DFT results

orthorhombic MnFe2PdNi2 (space group Pmmm); SevenNet-l3i5 (machine-learned potential) (remark: not the ground state); bulk modulus 186 GPa
trigonal Hg2ZnSeTe2 (space group P3m1), at 2 GPa; r²SCAN+D3(BJ); volume 29.4 Å³ per atom
orthorhombic TiCo2Zn3 (space group Cmmm), on the lattice of MnCo2Zn3; DFT (PBEsol); density of states within about 0.2 eV of the Fermi level 0.810 states/eV per atom
MoReIrGe (space group F-43m); DFT-LDA; lowest optical phonon at the zone centre (negative if imaginary) 120.3 cm⁻¹
hexagonal ZrNi2Ge (space group P6_3/mmc), +2.4% biaxial strain in the (0001) plane; DFT-LDA; calculated band gap 0.00 eV
tetragonal Mn2PtPdNi2 (space group P4/mmm), at 6 GPa; DFT (r2SCAN); density of states within about 0.2 eV of the Fermi level 0.551 states/eV per atom; spin polarisation near the Fermi level -43.21 %; largest spin moment on one atom 3.900 μB; orbital moment of the most magnetic element 0.010 μB
tetragonal Cd3LaZr2 (space group P4/mmm); SevenNet-l3i5 (machine-learned potential) (remark: doubtful: it relaxed to a cell whose proportions differ from the given one's by over 8%); lowest optical phonon at the zone centre (negative if imaginary) 50.21 cm⁻¹
tetragonal TiAu2Al (space group P4/mmm); DFT (PBEsol); formation energy -0.44 eV per atom
tetragonal BaLa2MnS5 (space group I4/mcm), spins alternating (101) planes; DFT (PBEsol); magnetic moment 0.00 μB per atom
monoclinic CaTaO2 (space group C2/m); DFT (PBEsol); density 9.139 g/cm³; mean distance to the nearest neighbour 2.267 Å; lattice constant a 5.237 Å; lattice constant b 3.059 Å; lattice constant c 6.012 Å; β of the conventional cell 107.3 °
cubic YRu (space group Pm-3m), -1.5% uniaxial strain along [111]; DFT (r2SCAN); volume 19.4 Å³ per atom
monoclinic MoTaSe4 (space group C2/m), on the lattice of ZrTaSe4; r²SCAN+rVV10; density of states within about 0.2 eV of the Fermi level 0.648 states/eV per atom
monoclinic Mg2CdZnS4 (space group Cm); r²SCANh; calculated smallest direct gap 3.276 eV
NbS3-I, +3% shear strain between [100] and [010]; GFN1-xTB (tight binding); calculated smallest direct gap 0.498 eV; vs experiment: unstrained NbS3 (type II, P21/m): band gap = 0.38 eV (Peierls (CDW) gap 2Δ, below the Peierls transition, resistivity)
tetragonal Ru2CoPt4Cu (space group P4/mmm); DFT (r2SCAN) (remark: doubtful); formation energy 0.02 eV per atom
GeC (space group R-3m); DFT (PBEsol); volume 12.4 Å³ per atom
triclinic Mg10N4SeS3 (space group P1); HSE12s+SOC; calculated smallest direct gap 2.441 eV; hole mass (harmonic mean over directions) 0.492 m_e
orthorhombic Ru5RhAl6 (space group Cmmm); PET-OMat-S (machine-learned potential); formation energy -0.71 eV per atom
monoclinic Sr2N2S (space group C2/c), on the lattice of Ca2N2S; DFT (PBEsol); density of states within about 0.4 eV of the Fermi level 0.495 states/eV per atom
TaNiCu2 (space group Pmmn); EAM (force field); bulk modulus 156 GPa
MoTlO4 (space group Cmmm); PBEsol+DMFT; largest lasting moment of a d shell in the paramagnet 0.880 μB; largest instantaneous moment of a d shell 1.659 μB
tetragonal RuFe3Zn4 (space group P4/mmm); PET-OMat-S (machine-learned potential); volume 13.1 Å³ per atom
tetragonal ordered In0.2Sc0.8N (space group I4/m), +1.5% biaxial strain in the (001) plane; DFT (r2SCAN); calculated smallest direct gap 1.923 eV
orthorhombic Nb2MoO8 (space group Cmm2), +3% biaxial strain in the (001) plane, other dimensions held; PET-OMAD-S (machine-learned potential); energy relative to the unstrained cell 34.66 meV/atom; mean in-plane stress, positive in tension 12.60 GPa